bare cubic TaN(100), distorted, surface Ta atom (bonded to 5 N, and to N of the adsorbate; 0.5 Å below the adsorbate-free surface's top heavy atom; one of 2 alike) beside intact adsorbed NH2, coverage 0.65 per nm² | RPBE ΔSCF on r2SCAN+rVV10 geometries (remark: its lab check passed, but had no case like this; the thin slab distorts; the surface is metastable, as it has a lower form; the slab is probably too thin, so it may be 0.4 eV off) | Ta 4f7/2 CLS relative to the substrate component -0.28 eV